At the r²SCAN level, ZrB2 [P6/mmm, hexagonal] (AlB2 prototype, fully relaxed shear in the (11-22)[-1-123] slip system) shows a relative volume change at 1.4% shear strain of 0.1 %, a relative volume change at 3.5% shear strain of 0.2 %, a relative volume change at 7% shear strain of 0.6 %, a relative volume change at 10.5% shear strain of 1.0 %, a relative volume change at 14% shear strain of 1.5 % and a relative volume change at 17.5% shear strain of 2.2 %.